Computed values

Compound	Symmetry	Case	Functional	Remark	Result
rutile cell of 16 TiO2 formula units with substitution of 1 La for Ti and 1 Cl for O	-	single-domain Cm phase, lowest-energy configuration sampled, clamped at its stress-free lattice, 0 K, parent rutile axes ordered a ≤ b	r2SCAN+rVV10 with PBEsol's Born charges and ε∞	this method missed its lab check; the rutile cell can't hold a distortion that may lower it; a very soft mode makes the permittivity uncertain along one axis; functionals disagree on whether it's polar; the cell is polar, so this may be a frozen ferroelectric's response; its symmetry isn't settled; undoped rutile TiO2 comes out much too soft	lowest principal static permittivity 37.0; middle principal static permittivity 107; lower bound on the highest principal static permittivity 200
reaction Rh(CH2CHCH)* → Rh* + CH2CHCH* on Al/Rh-terminated RhAl(110) precovered with 11.9 Al per nm²	-	1.01 nm² of surface per periodic cell	rev-vdW-DF2	the saddle has no imaginary mode on a rigid slab; the surface itself rearranges	Rh-C distance in the transition state (breaking bond) 3.34 Å; zero-point correction to the forward barrier -0.01 eV
reactant complex of the gas-phase abstraction Rh(EtCp)(chd) + OH → Rh(cyclo[C(CHCH3)CHCHCHCH])(chd) + H2O	-	doublet; chd: 1,3-cyclohexadiene	PBE0-D3(BJ)//ωB97X-D3(BJ)	not checked against measurements	enthalpy at 298 K relative to the separated reactants -139.2 kJ/mol
ferroelectric orthorhombic hafnia	-	carbon dopant on an oxygen site (C_O), O site surrounded by 3 Hf atoms averaging 2.10 Å away, m_tot(q = 0) = 0 μB, m_tot(q = -1) = 1 μB, q = -1 not in its ground-state configuration	HISS	a lower electronic state was found; one vibration describes it poorly; such values missed their lab check	Huang Rhys factor (charge 0, from the geometry of charge -1) 24; effective phonon energy (charge 0, along the 0/-1 configuration coordinate) 50 meV; Huang Rhys factor (charge -1, from the geometry of charge 0) 93; effective phonon energy (charge -1, along the 0/-1 configuration coordinate) 36 meV; emission width at 0 K (hole capture at charge -1) 0.39 eV
reaction Ru(cymene)(tmm)* → Ru(cyclo[C(C(CH3)2)CHCHC(CH3)CHCH])(tmm)* + H* on Ru(0001) precovered with 3.8 NH per nm²	-	1.59 nm² cell, cymene: p-cymene, tmm: trimethylenemethane	RPBE//rev-vdW-DF2	the reactant is unbound in this method, so this means little	activation barrier from the adsorbed reactant 0.51 eV
4H-silicon carbide	-	magnesium dopant on a silicon site next to an interstitial oxygen atom (Mg_Si–O_i), 4H polytype, charge -1, spin 1/2, on the quasi-cubic site of Si, about Cs symmetry, nucleus: C with 3 Si at 1.82 to 1.84 Å and 1 Mg at 2.07 Å, 3.17 Å from the atom with the most spin	HSE06	-	principal ¹³C hyperfine value (smallest in size) 21.1 MHz; principal ¹³C hyperfine value (middle in size) 21.3 MHz; principal ¹³C hyperfine value (largest in size) 38.6 MHz; core-polarization part of the isotropic ¹³C hyperfine coupling -5.92 MHz
ordered Hf0.5Zr0.5O2	No. 65	strontium dopant on a hafnium site (Sr_Hf)	r2SCAN with HSE06 band edges + a polaron self-interaction correction	the host's gap may be too narrow	transition level above valence band (-1/-2) 0.85 eV; transition level below conduction band (-1/-2) 4.44 eV
bond-breaking step that turns adsorbed CH3CH(CH3)O into adsorbed CH3CH(CH2)O plus hydrogen adatom on Si/Ti-terminated Ti5Si3(0001)	-	-	harmonic transition-state theory on optB88-vdW//rev-vdW-DF2	the same calculation in rev-vdW-DF2 missed its lab check on barriers; the program warned about an electronic state; further bonds break past the saddle	log10 of the forward rate constant in s⁻¹ (200 °C) 2.6; log10 of the forward rate constant in s⁻¹ (300 °C) 4.3; log10 of the forward rate constant in s⁻¹ (400 °C) 5.5; log10 of the backward rate constant in s⁻¹ (300 °C, per site at unit coverages) -0.7
the reaction Mo(C6H6)2* → Mo(C6H6)* + C6H6* on Si-terminated tetragonal MoSi2(112) precovered with 1.2 C6H6 per nm²	-	1.65 nm² cell	harmonic transition-state theory on rev-vdW-DF2	this method missed its lab check on clean surfaces' barriers; an adsorbed state may be short-lived; the path may rise further; only an estimate, as no saddle converged; may be too fast, as any rise to the separated fragments isn't counted	log10 of the forward rate constant in s⁻¹ (200 °C) 11.6; log10 of the forward rate constant in s⁻¹ (300 °C) 11.7; log10 of the forward rate constant in s⁻¹ (400 °C) 11.7
reaction Cu(P(CH3)3)(acac)* → Cu(P(CH3)3)* + acac* on Al-terminated θ-CuAl2(001) precovered with 16.4 H per nm²	-	1.83 nm² cell, acac: acetylacetonate	rev-vdW-DF2	the surface itself rearranges; the layer rearranges into a higher form than its reference, and a lower one may exist; may include a further rebuilding of the surface; further bonds break past the saddle	Cu-O distance in the transition state (breaking bond) 2.42 Å; magnitude of the transition state's imaginary frequency (rigid slab) 203 cm-1; net Bader charge on the adsorbate in the transition state -2.31 e; zero-point correction to the forward barrier -0.05 eV
clean 2×1 two-atomic-layer Ge film on Si(001)	-	reaction SiH3CH3(g) → SiH2CH3* + H* (dissociative adsorption) at the two atoms of one dimer (bare Ge and bare Ge), cell cross-section 2.36 nm² parallel to the surface	RPBE//r2SCAN+rVV10	r2SCAN+rVV10 missed its lab check on barriers; a lower path may exist	activation barrier (from the adsorbed state) 0.79 eV; transition-state energy (relative to the separated reactants) 0.88 eV; reverse barrier 1.60 eV; overall barrier (largest rise from any state to a later one) 0.88 eV
IGZO (0001) surface	No. 160	cation-ordered R3m structure, 17.2 Å slab, relaxed in the 1×1 cell, cut between atomic planes 1.96 Å apart, with O outermost on one side and Ga and O on the other, on the side cut with O outermost, for the O atom 2.36 Å below the outermost atom	r²SCAN	a lower structure may be missing; may depend on the slab's thickness	outward displacement from the bulk site -0.04 Å; lateral displacement from the bulk site 0.00 Å; Bader charge -1.27 e; shortest O-Zn distance 2.045 Å; atomic magnetic moment 0.03 μB